Simulation summary

When PtRhMn$_2$(110) surface (Pmmm, #47) is calculated with r2SCAN, the γ$_{surf}$ is 1.93 J/m2.
When the (210) surface of Cr6GaGe (Pm-3) is calculated with r2SCAN, the γ$_{surf}$ is 1.64 J/m2.
We ran r²SCAN+rVV10 on the (1-21) surface of CdBr3Cl2 (P-1) and found that its γ$_{surf}$ is 0.18 J/m2.
We ran r2SCAN on Ir$_7$Ni(211) surface (Fm-3m, #225) and found that its γ$_{surf}$ is 2.90 J/m2.
When the (01-12) surface of NiIr (R-3m) is calculated with r2SCAN, the γ$_{surf}$ is 2.27 J/m2.
When the (111) surface of Ca2MnRuO6 (P21/c) is calculated with r2SCAN, the γ$_{surf}$ is 1.36 J/m2.
We ran r2SCAN on ReRuO$_4$(011) surface (Pnc2, #30) and found that its γ$_{surf}$ is 1.43 J/m2.
We ran r2SCAN on Ti$_7$Cs$_6$Te$_{14}$(2-1-13) surface (R-3, #148) (remark: perhaps lowered by a distortion) and found that its γ$_{surf}$ is 0.19 J/m2.
We ran r2SCAN on the (100) surface of C15 LaNi2 (Fd-3m) (no spin) and found that its γ$_{surf}$ is 1.07 J/m2.
When VTi$_3$N$_4$(100) surface (Pm-3m, #221) is calculated with r2SCAN, the γ$_{surf}$ is 1.51 J/m2.
We ran r2SCAN on the (01-1) surface of Ca10Cr6BO26 (P-1) (remark: perhaps lowered by a distortion) and found that its γ$_{surf}$ is 0.59 J/m2.
We ran r2SCAN on AlFe$_4$GeO$_8$(100) surface (P2$_1$3, #198) (remark: may be polar) and found that its γ$_{surf}$ is 1.17 J/m2.
We ran r2SCAN on the (100) surface of ZnBe(SeO4)2 (P-4) and found that its γ$_{surf}$ is 0.44 J/m2.
When Bi$_2$Ag$_3$Cs$_3$(40-1) surface (C2/m, #12) is calculated with r2SCAN (remark: perhaps lowered by a distortion), the γ$_{surf}$ is 0.26 J/m2.
We ran r2SCAN on AlIrMn$_3$(201) surface (P2$_1$2$_1$2$_1$, #19) and found that its γ$_{surf}$ is 2.01 J/m2.
We ran r2SCAN on Ti$_2$HfO(130) surface (Cmmm, #65) and found that its γ$_{surf}$ is 2.30 J/m2.